{"formula": "SiC", "sg": "P6₃/mmc", "xc": "r²SCAN", "crystallographic density D_x [g/cc]": 3.17, "atomization energy per atom [eV/atom]": 6.33, "lab value": "SiC (phase not stated): density = 3.22 g/cm³ (true density), cohesive energy = 1183 kJ/mol, or 6.13 eV per atom"}
{"formula": "Ta3MoS8", "sg": "P63/mmc", "xc": "r2SCAN+rVV10", "mean atomic volume [Å³/atom]": 19.0}
{"formula": "Ca4MgSe5", "sg": "I4/m", "xc": "r2SCAN+rVV10", "mean atomic volume [Å³/atom]": 24.7}
{"formula": "Zn₃Ni", "sg": "Cm", "xc": "r²SCAN", "crystallographic density D_x [g/cc]": 8.29, "energy above the convex hull of competing phases [meV/atom]": 4, "atomization energy per atom [eV/atom]": 2.47, "DOS(E_F) [per eV per atom]": 0.38}
{"formula": "Ta₂InCuS₄", "sg": "P3m1", "xc": "r2SCAN+rVV10", "mean atomic volume [Å³/atom]": 18.3}
{"formula": "YDy₃Se₆", "sg": "R3", "case": "Ca dopant on a Dy site", "xc": "r2SCAN, against HSE06's band edges", "remark": "4f levels left out", "donor ionisation energy (E_C − E_D) [eV]": 2.78, "E_A − E_V of the dopant [eV]": 0.25, "ionization energy of the deepest defect level, measured from the nearer band edge [eV]": 0.25}
{"formula": "PbIn₂P₂", "sg": "P6₃/mmc", "xc": "r2SCAN+rVV10", "mean atomic volume [Å³/atom]": 25.6}
{"formula": "Sn₂Cu₄Cs", "sg": "R3̄m", "xc": "r2SCAN+rVV10", "rigidity modulus [GPa]": 19, "Young's modulus of elasticity [GPa]": 52}
{"formula": "CsGa3Te4", "sg": "P2/m", "xc": "r2SCAN+rVV10", "net spin moment [μ_B/atom]": 0.00}
{"formula": "La9Ta2PoO21", "sg": "P1", "xc": "r2SCANh", "computed energy gap [eV]": 2.13}
{"formula": "TaTiGdO₆", "sg": "P2₁/c", "xc": "r²SCAN", "crystallographic density D_x [g/cc]": 7.42, "energy above the convex hull of competing phases [meV/atom]": 8, "atomization energy per atom [eV/atom]": 7.20}
{"formula": "Au₇Ir₃Zr₅", "sg": "Imm2", "xc": "r²SCAN", "B_0 [GPa]": 174}
{"formula": "Zn₃Hg₃Se₄S₂", "sg": "I4̄2d", "xc": "r²SCAN", "high-frequency dielectric constant ε_∞ (r2SCAN)": 8.25}
{"formula": "Nd2Bi2Ti3O12", "sg": "Aea2", "xc": "HSE", "remark": "4f levels left out", "computed min. direct gap [eV]": 3.73, "bandgap calculated with spin–orbit coupling (SOC) [eV]": 3.66, "lab value": "Nd2Bi2Ti3O12 (phase not stated): optical gap = 4.13 eV (film)"}
{"formula": "FeK₆Si₈", "sg": "P1̄", "xc": "r²SCAN", "crystallographic density D_x [g/cc]": 1.87, "energy above the convex hull of competing phases [meV/atom]": 134, "atomization energy per atom [eV/atom]": 3.18}
{"formula": "Co₃Ca₂O₈", "sg": "P1̄", "xc": "r2SCAN+U", "enthalpy of formation [eV/atom]": -1.74}